First-principles data

r²SCAN run on YbGa4 (C2/m) finished: Ga 4p PDOS per atom integrated over occupied states = 2.1, centre of gravity of the occupied Ga 4p states with respect to the Fermi energy = -4.06 eV
r2SCAN+rVV10 run on C₅H₄O₂N₂ (P2₁) finished: C 2p PDOS per atom integrated over occupied states = 2.5, VBM-referenced center of mass of the occupied C 2p partial DOS = -5.29 eV, H 1s PDOS per atom integrated over occupied states = 0.6, VBM-referenced center of mass of the occupied H 1s partial DOS = -6.06 eV, O 2p PDOS per atom integrated over occupied states = 4.6, VBM-referenced center of mass of the occupied O 2p partial DOS = -3.46 eV